SiSe$_2$ [Ibam, no. 72] | HSE | volume: 30.0 Å³ per atom
zinc vanadium fluoride (ZnVF$_6$) [R$\bar{3}$m, no. 166] | GGA-PBEsol | volume: 10.8 Å³ per atom